First-principles data

Crystal	Space group	System	Functional	Calculated band gap [eV]
Si2CN4	Aea2	+0.75% shear strain between [001] and [100]	DFT-PBEsol	4.29
W3Si2	#127	-	rMS-RPBEl	0.00